DFT-HSE06 gives AgPd₂As (Fm-3m, #225) (remark: without LO-TO splitting) a maximum zone-center phonon frequency (no LO-TO splitting) of 173 cm⁻¹.

DFT-r2SCAN gives K2ThSnSeS3 (Pm) an a-axis lattice constant of 7.425 angstrom, a b of 4.267 angstrom, a length of lattice vector c of 7.711 angstrom, a mass density of 4.324 g/cc, a nearest-neighbor distance averaged over all atoms of 2.921 angstrom and a β angle of the conventional unit cell of 108.3 deg.